Calculated properties

silver magnesium mercury fluoride (Ag<sub>2</sub>MgHgF<sub>6</sub>) (R-3) by DD-PBE0 -> calculated lowest direct band-gap energy E<sub>dir</sub> 4.753 eV
YLuVAsO<sub>8</sub> (I-4m2) by LDA+U -> stiffness matrix element C44 57.72 GPa, largest normal-mode wavenumber at the simulation cell's Brillouin-zone center 927.2 cm^-1, ΔH<sub>mix</sub> relative to Y<sub>2</sub>VAsO<sub>8</sub> (I-4m2) and Lu<sub>2</sub>VAsO<sub>8</sub> (I-4m2) 6.908 meV/atom, Poisson's ratio (Voigt–Reuss–Hill average) 0.330, longitudinal wave velocity of the polycrystalline aggregate 6.391 km s⁻¹, polycrystalline transverse sound velocity 3.219 km s⁻¹
In<sub>5</sub>B<sub>2</sub>PSb<sub>6</sub> (R3m) by DFT-r2SCAN -> V/N 28.8 Å³ per atom
BaRuF6 (R-3m) by DFT-HSE06 -> net magnetization 0.25 μB per atom
Sn<sub>2</sub>Pb<sub>3</sub>S<sub>2</sub>Te<sub>3</sub> (Cm) by DFT-r2SCAN -> minimum optical phonon frequency ω<sub>min</sub> at the Γ point (imaginary modes negative) 18.72 cm^-1
CdZn<sub>5</sub>S<sub>4</sub>Se<sub>2</sub> (P3m1) by HSE12+SOC -> calculated band-gap energy 2.71 eV
BaCu2Al (R-3m) by PET-MAD-S 1.6 (machine-learned potential) -> formation enthalpy -0.22 eV per atom
Al2InGaAsSb3 (Amm2) by HISS+SOC -> V/N 28.5 Å³ per atom
GaBP<sub>2</sub> (P3m1), (0001) in-plane biaxial strain of +3% by DFT-HSE06 -> calculated lowest direct band-gap energy E<sub>dir</sub> 0.979 eV, energy relative to the unstrained structure 22.19 meV/atom, mean in-plane stress (negative in compression) 7.118 GPa
Heusler TiCo<sub>2</sub>Ga by WC -> density of states within about 0.2 eV of the Fermi energy 0.470 states/eV per atom, ⟨v<sub>F</sub>⟩ 2.794 10⁵ m/s, spin polarization near the Fermi level 69.59 %, max. atomic spin moment m<sub>s</sub> 0.571 Bohr magnetons
GaAlInB<sub>2</sub>N<sub>5</sub> (Cm), (001)-plane biaxial strain: -2.4%, cell clamped out of plane by DFT-HSE06 -> calculated lowest direct band-gap energy E<sub>dir</sub> 3.423 eV
cesium rubidium lithium telluride (CsRbLi<sub>2</sub>Te<sub>2</sub>) (P4mm) by SG4 -> hole eff. mass (directional harmonic avg.) 0.698 m₀, arithmetic mean of the Voigt and Reuss shear moduli 10.09 GPa, Young's modulus E in the Hill approximation 25.27 GPa, stiffness matrix element C11 35.27 GPa, stiffness matrix element C12 7.82 GPa